Computed values

binary-encounter-Bethe (BEB) theory on G0W0 levels//ωB97X-D3(BJ) run on gaseous AlMe2(NEt2), name: (diethylamido)dimethylaluminium (remark: not checked against measurements) finished: E(σ_max) for electron-impact ionization = 70 eV
binary-encounter-Bethe (BEB) theory on G0W0 levels//ωB97X-D3(BJ) run on gaseous SnMe3Cl, name: chlorotrimethyltin (remark: not checked against measurements) finished: E(σ_max) for electron-impact ionization = 66 eV
binary-encounter-Bethe (BEB) theory on G0W0 levels//ωB97X-D3(BJ) run on gaseous 2-C5F8, name: octafluoro-2-pentyne (remark: not checked against measurements) finished: E(σ_max) for electron-impact ionization = 113 eV
binary-encounter-Bethe (BEB) theory on G0W0 levels//ωB97X-D3(BJ) run on gaseous AlEt2, name: diethylaluminium (remark: not checked against measurements) finished: E(σ_max) for electron-impact ionization = 64 eV